[RPBE] tetragonal Mg2Pt3Bi (001) surface [P4/nmm, No. 129]: Ead of H using RPBE = 0.24 eV